Simulation summary

Si-doped tetragonal HfO₂ (P42/nmc) with 6.25% of the cation sites substituted, on a (001) polar-phase template at +2% epitaxial strain, in its own energetically favored orientation, one Hf₃₀Si₂O₆₄ quasirandom configuration by r2SCAN+rVV10 (remark: this method missed its lab check; the tetragonal cell is distorted, and is tetragonal only on average) => ΔE relative to the m-phase film 42.6 meV per formula unit